Simulation summary

## HfSSe [No. 164], P-3m1 ordering, 38% unlike pairs
PET-MAD-S 1.6+D3(BJ) (machine-learned potential) results
energy measured from that of the P3m1 ordering with an unlike-pair fraction of 25%: 0.658 meV/atom

## Au2CuSn3 [No. 12]
PET-MAD-S 1.6 (machine-learned potential) results
compression modulus: 81 GPa

## TiO2 [P42/nmc], on the lattice of ZrO2
r2SCAN results
average nearest-neighbor distance: 1.953 Å
average Ti-site bond length (4 nearest neighbors): 1.953 Å

## trigonal Se [P3221]
r2SCAN+rVV10 results
compression modulus: 21 GPa
experimental value: bulk modulus 8.3 GPa (298 K)

## Ca2F3Cl [No. 160], at 4 GPa
PBE results
electron effective mass m*: 0.61 m_0

## 2H-WSe2 [P63/mmc], +4.5% biaxial strain in the (0001) plane, other dimensions held
PBE+D3(BJ) results
remark: doubtful
mean high-frequency relative permittivity: 13.38
zero-frequency electronic refractive index (directional average): 3.657
experimental value: unstrained WSe2 (P63/mmc): refractive index 4.5

## PdAu2Bi [No. 156], at 8 GPa
PBEsol results
remark: doubtful
average Fermi velocity: 8.288 10⁵ m/s

## PbGe9 [Imm2]
GFN1-xTB (tight binding) results
lowest zone-center optical phonon frequency (negative if imaginary): 30.75 cm⁻¹